DFT results

DFT-r2SCAN gives a neutral missing Ge atom in yttrium nickel germanide (Y2NiGe3) [P6/mmm] (24-site supercell) a mean outward shift of the defect site's first shell of neighbours of -0.159 Å and a largest shift of a host atom of 0.192 Å. DFT-r2SCAN gives a neutral missing Au atom (next to 2 Sb and 4 Sn) in gold tin antimonide (Au3SnSb2) [I4/mmm] (30-site supercell) a mean outward shift of the defect site's first shell of neighbours of 0.120 Å and a largest shift of a host atom of 0.175 Å. DFT-r2SCAN gives neutral antisite Sb on the As sublattice (site 2 of 3) in ordered InAs0.875Sb0.125 [I-42m] (32-site supercell) a mean outward shift of the defect site's first shell of neighbours of 0.124 Å and a largest shift of a host atom of 0.132 Å. DFT-PBEsol predicts that a neutral missing P atom in Ga3AlPSb3 [Pmm2] (32-site supercell) has a mean outward shift of the defect site's first shell of neighbours of -0.288 Å and a largest shift of a host atom of 0.531 Å.